Task: estimate the PBEsol result for Pd<sub>2</sub>Ni<sub>5</sub> in C2/m (FM spin arrangement).
Answer: lattice parameter a 8.071 angstrom, b lattice parameter 3.577 angstrom, c-axis lattice parameter 5.722 angstrom, crystallographic density D<sub>x</sub> 10.28 g/cc, avg. NN distance r<sub>NN</sub> 2.518 angstrom and interaxial angle β in the conventional cell 98.17 °

Task: estimate the LDA result for In2GaP2As in P3m1 (on the lattice of In2GaP2Sb).
Answer: elastic modulus C<sub>44</sub> 31.20 GPa, Hill-averaged Poisson ratio 0.217, longitudinal wave speed c<sub>L</sub> in a polycrystal 4.536 km s⁻¹, transverse acoustic velocity v<sub>T</sub> in polycrystalline form 2.728 km s⁻¹ and Θ<sub>D</sub> (elastic) 303.9 K